The band of the S-H stretch of weakly hydrogen-bonded SH bonded to Ge (mixed with the S-H stretch of SH bonded to Ge; one mode per cell) at the reacting site before the step S-H* + Hf(NMe2)4 → S-Hf(NMe2)3* + HNMe2 on Ge(100)-(2×1), with one SH and one H on each dimer, and every SH on the same side of the row (1.3 nm² cell) was studied in rev-vdW-DF2, where its d_avg of the bonds involved in the stretching mode equals 1.361 Å.
The band of the Ir-H stretch of IrH bonded to 9 Ir (one mode per cell) at the reacting site before the step Cl* + H* → HCl (earlier: HCl dissociates at a bond to H) on pristine Ir(111) (supercell cross-section 1.0 nm²) was studied in DFT (PBEsol), where its d_avg of the bonds involved in the stretching mode equals 1.599 Å.